First-principles data

Calculations on GeSi [R-3m] with GFN1-xTB (tight binding) yield a second-order elastic constant C44 of 36.06 GPa, a Poisson's ratio (Hill) of 0.281, a Vickers hardness (empirical model) of 6.045 GPa, a polycrystalline longitudinal sound velocity of 6.021 km/s, a shear sound speed (polycrystalline) of 3.320 km/s and a θD^el of 387.2 K. With PET-MAD-S 1.6 (machine-learned potential), we obtain for AsCa2Cl [P3m1] (remark: without LO-TO splitting) a top zone-centre optical mode of 244 cm⁻¹.